Calculated properties

Compound & System & Theory & Remark & Shortest bond length between an Br atom of the adsorbate and an Re atom of the surface [Å] \\
\hline
HBr on unpassivated, bare Re(0001) & coverage 0.95 per nm², intact & rev-vdW-DF2 & at best metastable, as a reacted form is lower in r2SCAN+rVV10 & 2.77 \\